Calculated properties

Ni2CuAl4 in R-3m, (11-20) slab, film 4.1 angstroms in thickness; HSE; work function 4.67 eV
V7Co in I4/mmm, (100) slab, film 4.1 angstroms in thickness; HSE; work function 4.70 eV
Ta2NbW3 in Cmmm, (010) slab, film 13.6 angstroms in thickness; r2SCAN+D3(BJ); work function 4.76 eV
Mg3Ag3Zn2 in Immm, (010) slab, film 11.2 angstroms in thickness; r²SCAN; work function 4.12 eV